* Ta3SeS5 (space group P31m): r2SCAN+rVV10 net magnetic moment 0.00 μB/atom
* AcTc4Sn2 (space group Cmmm): r²SCAN net magnetic moment 0.00 μB/atom
* LiPt3Sn2 (space group P-3m1): r²SCAN net magnetic moment 0.00 μB/atom
* CsHgSbSe3 (space group Cmcm): r2SCAN+rVV10 net magnetic moment 0.00 μB/atom
* BYNO (Ba2YNbO6) (space group Fm-3m): r²SCAN net magnetic moment 0.00 μB/atom
* chalcopyrite cadmium silicon arsenide: r²SCAN net magnetic moment 0.00 μB/atom
* Th2PaPt4 (space group P1): r²SCAN net magnetic moment 0.00 μB/atom
* CaCuZn3Al (space group P-6m2): GGA-PBEsol net magnetic moment 0.00 μB/atom
* K2MoO4 (space group C2/m): r²SCAN net magnetic moment 0.00 μB/atom
* CsHgAs (space group C2/m): r²SCAN net magnetic moment 0.00 μB/atom
* PdCu2Zn (space group P4/mmm): r²SCAN net magnetic moment 0.00 μB/atom
* Na3TiOF5 (space group P21): r²SCAN net magnetic moment 0.00 μB/atom
* LaNi2GeP (space group I4mm): r2SCAN+rVV10 net magnetic moment 0.00 μB/atom
* BaPb2P2 (space group P-3m1): r²SCAN net magnetic moment 0.00 μB/atom
* scandium monoselenide (ScSe) (space group P-6m2): r²SCAN net magnetic moment 0.44 μB/atom
* Rb2BaO2 (space group P-3m1): HSE net magnetic moment 0.00 μB/atom
* Th4In3 (space group I-43d): r²SCAN net magnetic moment 0.00 μB/atom
* ZrNb6 (space group I4/mmm): r²SCAN net magnetic moment 0.00 μB/atom
* LuMn3BeSi (space group P-6m2): r²SCAN net magnetic moment 0.00 μB/atom
* calcium hydride chloride (CaHCl) (space group P63/mmc): r2SCAN+rVV10 net magnetic moment 0.00 μB/atom
* Na2Sn2O3 (space group R32): r²SCAN net magnetic moment 0.00 μB/atom
* LiLu2Al3C4 (space group Pm): r2SCAN+rVV10 net magnetic moment 0.00 μB/atom
* Ti2MoSn (space group Fm-3m): r²SCAN net magnetic moment 0.00 μB/atom
* ThAsTe (space group I4/mmm): r2SCAN+rVV10 net magnetic moment 0.00 μB/atom